MS-PBEl run on Ti₈Ta [#139], (100) slab, film thickness 8.7 Å finished: DOS within ~0.2 eV of E_F = 1.422 states/eV per atom
DFT-PBEsol run on LaRhSn₂ [#63] finished: DOS within ~0.2 eV of E_F = 0.475 states/eV per atom
DFT-PBEsol run on CoCu₂Al₄ [#8] finished: DOS within ~0.2 eV of E_F = 0.361 states/eV per atom, polycrystalline shear modulus in the Voigt-Reuss-Hill approximation = 40.62 GPa, Hill Young's modulus E_H = 109.8 GPa, Poisson's ratio ν_H in the Hill approximation = 0.351, aggregate compressional wave velocity V_P = 5.793 km/s, S-wave velocity of the polycrystalline material = 2.773 km/s
hybrid DFT (HSE06) run on PdCuAl₂ [#225], (110) slab, film thickness 8.5 Å (remark: doubtful) finished: DOS within ~0.2 eV of E_F = 0.334 states/eV per atom
hybrid DFT (HSE06) run on NbPd₈, (100)-oriented slab, ~8 Å thick ({110} of the parent cubic lattice), outermost Pd replaced by Ni finished: DOS within ~0.2 eV of E_F = 0.291 states/eV per atom, spin polarization near the Fermi level = 6.39 %, largest on-site spin moment = 1.354 Bohr magnetons
DFT (r2SCAN) run on HfCoSi [#62], (010) slab, film thickness 9.5 Å finished: DOS within ~0.2 eV of E_F = 0.735 states/eV per atom
LDA (VWN) run on Ru₃Rh₂CoAl₆ [#71], (001) slab, film thickness 18.8 Å finished: DOS within ~0.2 eV of E_F = 0.460 states/eV per atom
v2-sregTM run on Ca2RhN2 [I4/mmm], (001) surface, 6.1 Å film finished: DOS within ~0.2 eV of E_F = 0.857 states/eV per atom
DFT (r2SCAN) run on CoNiCu₂ [#166], (112̄0) slab, film thickness 4.9 Å finished: DOS within ~0.2 eV of E_F = 0.723 states/eV per atom, spin polarization near the Fermi level = -54.12 %, largest on-site spin moment = 2.023 Bohr magnetons
hybrid DFT (HSE06) run on YSc₅S₆ [#12], (010) slab, film thickness 16.5 Å finished: DOS within ~0.2 eV of E_F = 0.340 states/eV per atom
r2SCAN+SOC run on BaLaPd2P2 [P-3m1], (11-20) surface, 4.2 Å film (remark: doubtful) finished: DOS within ~0.2 eV of E_F = 0.796 states/eV per atom
DFT (LDA) run on CaVGe3 [P63/mmc] finished: DOS within ~0.2 eV of E_F = 0.388 states/eV per atom
DFT-PBEsol run on Y₈Ag₂Ga [#12], (110) slab, film thickness 9.8 Å finished: DOS within ~0.2 eV of E_F = 1.310 states/eV per atom
rVV10 run on MnNb₂S₆ [#12], nanosheet, 1 layer thick (remark: not the ground state) finished: DOS within ~0.2 eV of E_F = 0.317 states/eV per atom, spin polarization near the Fermi level = -50.74 %, largest on-site spin moment = 2.864 Bohr magnetons
DFT-PBEsol run on Sr₃Mg₂Au₃Sn [#38], (010) slab, film thickness 13.5 Å finished: DOS within ~0.2 eV of E_F = 0.652 states/eV per atom
DFT (r2SCAN) run on Ti₃WIr₂, (110)-oriented slab, ~9 Å thick ({110} of the parent cubic lattice), outermost Ir replaced by Co finished: DOS within ~0.2 eV of E_F = 0.918 states/eV per atom
r2SCAN+SOC run on Ti₄MoIr₃ [#139], (100) slab, film thickness 6.6 Å finished: DOS within ~0.2 eV of E_F = 0.766 states/eV per atom
r2SCAN+rVV10 run on YNiGe2 [Cmcm] finished: DOS within ~0.2 eV of E_F = 0.376 states/eV per atom
optB88-vdW run on TaSn [P213], (001) surface, 10.8 Å film finished: DOS within ~0.2 eV of E_F = 0.554 states/eV per atom
rMS-RPBEl run on WRh₄Pt₄ [#139] finished: DOS within ~0.2 eV of E_F = 0.921 states/eV per atom
WC run on AgCu9 [Pmmm], (110) surface, 8.3 Å film (remark: doubtful) finished: DOS within ~0.2 eV of E_F = 0.364 states/eV per atom
DFT-PBEsol run on W4B3 [C2/m], (110) surface, 11.8 Å film finished: DOS within ~0.2 eV of E_F = 0.483 states/eV per atom
DFT (r2SCAN) run on Ge₉C [#8], (010) slab, film thickness 5.8 Å finished: DOS within ~0.2 eV of E_F = 0.311 states/eV per atom
DFT (r2SCAN) run on Y₆C₂NTe₃ [#12], (010) slab, film thickness 16.9 Å finished: DOS within ~0.2 eV of E_F = 0.356 states/eV per atom
DFT (r2SCAN) run on nickel monosilicide [#123] finished: DOS within ~0.2 eV of E_F = 0.381 states/eV per atom, mean Fermi speed = 4.409 10⁵ m/s
hybrid DFT (HSE06) run on Zr2Sn [P4/nmm] finished: DOS within ~0.2 eV of E_F = 0.620 states/eV per atom
DFT (r2SCAN) run on MgAgBi [#216], (110) slab, film thickness 16.4 Å finished: DOS within ~0.2 eV of E_F = 0.158 states/eV per atom
GAM run on Sc4IrCoNi2 [R-3m], (11-20) surface, 8.9 Å film finished: DOS within ~0.2 eV of E_F = 0.671 states/eV per atom
BEEF-vdW run on BaNiGe2 [R-3m] finished: DOS within ~0.2 eV of E_F = 0.428 states/eV per atom, mean Fermi speed = 5.221 10⁵ m/s
DFT-PBEsol run on HgBiAs [#160] finished: DOS within ~0.2 eV of E_F = 0.331 states/eV per atom, mean Fermi speed = 7.782 10⁵ m/s, polycrystalline shear modulus in the Voigt-Reuss-Hill approximation = 12.66 GPa, Hill Young's modulus E_H = 32.75 GPa, elastic tensor component C11 = 51.91 GPa, elastic tensor component C12 = 26.29 GPa
DFT (r2SCAN) run on FePt₄Pd₄ [#139], (110) slab, film thickness 5.8 Å finished: DOS within ~0.2 eV of E_F = 1.063 states/eV per atom, spin polarization near the Fermi level = -9.39 %, largest on-site spin moment = 3.582 Bohr magnetons
hybrid DFT (HSE06) run on La₃AuAg₃ [#44], (100) slab, film thickness 7.4 Å finished: DOS within ~0.2 eV of E_F = 0.650 states/eV per atom